According to r2SCAN meta-GGA, orthorhombic CeCs2O3 (Cmc2_1) has a formation energy of -2.52 eV/atom.

According to r2SCAN meta-GGA, tetragonal Ir2NiTa (P4/mmm) has a formation energy of -0.59 eV/atom.

According to r2SCAN meta-GGA, triclinic H3Hf3IrNi2 (P-1) has a formation energy of -0.52 eV/atom.

At the r2SCAN+rVV10 level, orthorhombic Cs2O3Th (Cmc2_1) shows a formation energy of -2.69 eV/atom.

According to r2SCAN meta-GGA, orthorhombic HfLuO6Ta (Imm2) has a formation energy of -3.46 eV/atom.

According to GGA-PBEsol, tetragonal Co2CsSe2 (I4/mmm) has a formation energy of -0.51 eV/atom.

According to GGA-PBE, monoclinic BaO3S (P2_1/m) has a formation energy of -2.17 eV/atom. As measured, it has a formation enthalpy of -282.6 kcal/mol (298 K).

At the r2SCAN+rVV10 level, monoclinic AgAuIn2Se4 (Pc) shows a formation energy of -0.43 eV/atom.

According to r2SCAN+rVV10, monoclinic ordered Ba0.5Sr0.5HgO2 (C2/m) has a formation energy of -1.83 eV/atom.

At the r2SCAN+U level, Mn4O7 (P-1) shows a formation energy of -1.90 eV/atom.

According to r2SCAN meta-GGA, tetragonal Br6Cl2Li6Pd (I4/mmm) has a formation energy of -1.52 eV/atom.

According to GGA-PBE, tetragonal Ni3P (I-4) has a formation energy of -0.45 eV/atom. In experiments on it, the formation enthalpy is -220.1 kJ/mol (tetragonal, 298 K).